DFT results

[r2SCAN meta-GGA] NaLuPdO3 in C2/m: abs(CQ) for Lu = 1476 MHz, highest-frequency Lu NQR line = 310 MHz
[r2SCAN meta-GGA] AlCsF₆Rb in P3m1, no. 156: perceptual lightness L* = 24, CIELAB a* = -17, b* (CIELAB color) = 1, C* = 17
[r2SCAN meta-GGA] Ba₂Rh₄Sb₃Sn in P4̄m2, no. 115: average atomic basin volume of barium from Bader analysis = 24.7 Å^3, average atomic basin volume of rhodium from Bader analysis = 22.1 Å^3, average atomic basin volume of tin from Bader analysis = 21.4 Å^3, average atomic basin volume of antimony from Bader analysis = 24.1 Å^3
[r2SCAN meta-GGA] Ta6C5 in P3112: atomic volume = 12.0 A^3/atom
[r2SCAN meta-GGA] CaCoIn₅ in P4/mmm, no. 123: log-log slope of magnetic moment versus volume = 3.54, bulk modulus of elasticity = 57.2 GPa
[r2SCAN meta-GGA] GePtTm in Pnma, no. 62: 5d-projected local density of states at the Fermi level per eV per thulium atom = 0.44, 5d-projected local density of states at the Fermi level per eV per platinum atom = 0.21, 4s-projected local density of states at the Fermi level per eV per germanium atom = 0.023, 4p-projected local density of states at the Fermi level per eV per germanium atom = 0.33
[r²SCAN+rVV10 shifted to the HSE06 gap] Tl3NpCl6 in P21/c: photon energy hν at the 1 per micron onset of direct absorption = 3.46 eV, theoretical E_onset − Eg = 0.24 eV, photon energy hν at the 10 per micron onset of direct absorption = 4.58 eV, coefficient of direct absorption for 589 nm light = 0.00 per μm, maximum theoretical PV efficiency for a 0.5-micrometer-thick absorber (direct absorption only) = 1.3 %
[r2SCAN meta-GGA] B₂RhTa₂ in P4/mbm, no. 127: resistivity–mean free path product along the worst axis = 18.6 ×10⁻¹⁶ Ω m²
[r²SCAN+rVV10] CrTe₄Ti in C2/m, no. 12 (remark: metallic, and in good metals electrons carry most of the heat): ratio of bulk modulus to shear modulus = 1.98, longitudinal wave velocity = 3.01 km/s, transverse elastic wave velocity vt = 1.65 km/s, mean sound velocity vm = 1.84 km/s, Debye temperature θD = 183 K, minimum lattice thermal conductivity = 0.39 W/m·K
[r²SCAN shifted to the HSE06 gap] RbCd2F5 in Immm: n∞ = 1.54, electronic part of the relative permittivity (εel) = 2.38, n at 589 nm = 1.56, birefringence in the long-wavelength limit = 0.005, refractive-index anisotropy at 589 nm = 0.005, Abbe number Vd = 71
[r²SCAN+U] Ba₃MnO₁₅Ta₄ in P4/mbm, no. 127: Vzz(Mn) = 2.59 ×10²¹ V/m², asymmetry parameter of the electric field gradient at Mn = 0.05, abs(CQ) for Mn = 20.7 MHz, highest-frequency Mn NQR line = 6.20 MHz, Vzz(Ta) = 6.19 ×10²¹ V/m², asymmetry parameter of the electric field gradient at Ta = 0.49
[r2SCAN meta-GGA] TiPd8Al2 in Immm: mean Bader effective charge QB of Ti = 1.58 e, mean Bader effective charge QB of Pd = -0.68 e, mean Bader effective charge QB of Al = 1.91 e
[r2SCAN meta-GGA] Ti₃Zn in Pm3̄m, no. 221: unscreened Drude plasma energy = 2.63 eV, lowest-energy plasmon = 15.73 eV, localized surface plasmon resonance quality factor −ε1/ε2 at 633 nm = 0.25, solar energy absorption of an opaque layer = 40 %, light transmittance τv of a 10 nm layer = 26 %, average interband ε₂ between 800 and 2500 nm = 47
[r²SCAN+rVV10] Ba₅I₃P₅ in C2/m, no. 12: unscreened Drude plasma energy = 1.26 eV, minimum principal-axis bare plasma energy ħω_p,min = 0.03 eV, lowest-energy plasmon = 0.88 eV, interband absorption onset energy = 2.85 eV, photon-energy span of the clear window above the plasmon = 1.98 eV, solar energy absorption of an opaque layer = 78 %
[r2SCAN meta-GGA] CCe₃In in Pm3̄m, no. 221: perceptual lightness L* = 75, CIELAB a* = 0.00, b* (CIELAB color) = 8, C* = 8
[r²SCAN+rVV10 shifted to the HSE06 gap] S₁₂Sn₅Tl₄ in P1̄, no. 2: refractive index along the a axis at 589 nm = 2.92, index of refraction at 21° to the b-axis for a wavelength of 589 nm = 2.98, refractive index at 589 nm approximately along c* = 3.04